Within DFT-r2SCAN, trigonal Mg3 O2 Sc9 (P-3m1) is found to have a surface energy of the lowest termination of the easiest face of 1.05 J/m² and a work function of the lowest termination of the easiest face of 3.14 eV. orthorhombic Bi1 Ca1 Rh1 (Pnma) was studied in DFT-r2SCAN, where its surface energy of the lowest termination of the easiest face equals 0.61 J/m². Within DFT-r2SCAN, monoclinic O5 Sc1 Ti2 (C2/c) is found to have a surface energy of the lowest termination of the easiest face of 1.17 J/m² and a work function of the lowest termination of the easiest face of 4.31 eV. tetragonal Ba1 Mn2 P2 (I4/mmm) was studied in DFT-r2SCAN, where its surface energy of the lowest termination of the easiest face equals 0.70 J/m². hexagonal C2 Si1 V4 (P63/mmc) was studied in DFT-r2SCAN, where its surface energy of the lowest termination of the easiest face equals 2.92 J/m² and its work function of the lowest termination of the easiest face equals 4.72 eV. rock-salt NbC (Fm-3m) was studied in r2SCAN+rVV10, where its surface energy of the lowest termination of the easiest face equals 1.81 J/m² and its work function of the lowest termination of the easiest face equals 3.72 eV. Within DFT-r2SCAN, orthorhombic O1 Ti2 Zr1 (Cmmm) is found to have a surface energy of the lowest termination of the easiest face of 1.96 J/m² and a work function of the lowest termination of the easiest face of 3.64 eV. LaRhZn (Pnma) was studied in r2SCAN+rVV10, where its surface energy of the lowest termination of the easiest face equals 1.02 J/m² and its work function of the lowest termination of the easiest face equals 2.70 eV.